Calculated properties

compound; space group; theory; result; experiment
B-phase vanadium dioxide(110) surface; -; DFT-r2SCAN; surface energy σ 0.8 J m-2; -
NaGaGeSe4; I-4; r²SCAN+rVV10; formation enthalpy -0.7 eV/atom; -
Ti2ClF7; #15; DFT-r2SCAN; "shear modulus G 12 GPa; modulus of elasticity 31 GPa"; -
AgBiO2; #15; HSE06 with spin-orbit coupling; calculated band gap 2.0 eV; -
InBH4; #216; r²SCAN+rVV10; K0 19 GPa; -
ordered MoSe1.5S0.5; #160; the study of doping limits (r²SCAN+rVV10, against HSE06's band edges); "VBM-referenced Fermi energy at the hole-doping limit -1.35 eV; n-type doping limit (E_CBM − EF) -0.91 eV"; -
HfNi3; #139; DFT-r2SCAN; cell volume per atom 13 A^3/atom; -
tetragonal barium peroxide; -; r²SCAN+U+rVV10; formation enthalpy -2.2 eV/atom; formation enthalpy -628 kJ/mol, or -2.17 eV/atom
Cs6Pb5InBr18; #2; r²SCAN+rVV10; cell volume per atom 39 A^3/atom; -
Li2Pt2Ga3Si; #115; DFT-r2SCAN; net spin moment 0.0 μB/atom; -
LiAlSi3O8; #2; DFT-r2SCAN; "density 2.68 g/cm3; decomposition energy ΔEd (compound minus competing phases) 19 meV per atom; cohesive energy of the solid 6.24 eV/atom"; LiAlSi3O8 (phase not stated): density 2.41 g/cm³
Al8C3N4; #166; DFT-r2SCAN; K0 184 GPa; -